Te4 Ti1, (110)-oriented film, approximately 14 Å thick | vdW-DF2 | density of electronic states g(E) within roughly 0.2 eV on either side of the Fermi level: 0.298 states/eV per atom
Al3 Fe4 in I4/mmm, #139 | HSE | density of electronic states g(E) within roughly 0.2 eV on either side of the Fermi level: 0.300 states/eV per atom | spin polarisation near the Fermi level: -15.07 % | maximum site-projected spin moment: 2.944 μB
Au4 In1 Mg1 Sc2 in R-3m, #166, (11-20) face, film thickness 4.7 Å | SOGGA | density of electronic states g(E) within roughly 0.2 eV on either side of the Fermi level: 0.657 states/eV per atom
Ba2 Cu1 Ni1 in R3m, #160, (11-20) face, film thickness 4.3 Å | r2SCAN+rVV10 | density of electronic states g(E) within roughly 0.2 eV on either side of the Fermi level: 0.960 states/eV per atom
C5 Nb2 Ta1 V2 in C2/m, #12, (110) face, film thickness 11.6 Å | GGA-PBEsol | density of electronic states g(E) within roughly 0.2 eV on either side of the Fermi level: 0.439 states/eV per atom
elemental rhodium, (001) face, film thickness 13.2 Å | GGA-PBEsol | density of electronic states g(E) within roughly 0.2 eV on either side of the Fermi level: 1.426 states/eV per atom
Ca1 Cu1 Ga2 Pd1 in I-4m2, #119, (100) face, film thickness 8.5 Å | DFT-LDA (remark: doubtful) | density of electronic states g(E) within roughly 0.2 eV on either side of the Fermi level: 0.433 states/eV per atom
Mg1 Rh1 Si2 in Cmcm, #63, (010) face, film thickness 4.5 Å | DFT-LDA | density of electronic states g(E) within roughly 0.2 eV on either side of the Fermi level: 0.755 states/eV per atom
Fe2O3, (100) film, about 10 Å thick | r²SCAN | density of electronic states g(E) within roughly 0.2 eV on either side of the Fermi level: 0.247 states/eV per atom | spin polarisation near the Fermi level: -66.88 % | maximum site-projected spin moment: 3.843 μB
C3 La2 Mo2 in C2/m, #12, (010) face, film thickness 8.6 Å | r²SCAN | density of electronic states g(E) within roughly 0.2 eV on either side of the Fermi level: 0.467 states/eV per atom
Co1 Fe1 Ni1 Pt1 in R3m, #160, (11-20) face, film thickness 7.8 Å | GGA-PBEsol | density of electronic states g(E) within roughly 0.2 eV on either side of the Fermi level: 1.224 states/eV per atom | spin polarisation near the Fermi level: -67.23 % | maximum site-projected spin moment: 2.994 μB
Fe1 S2 Tl1 in C2/m, #12 | mBEEF (remark: not the ground state; doubtful) | density of electronic states g(E) within roughly 0.2 eV on either side of the Fermi level: 0.756 states/eV per atom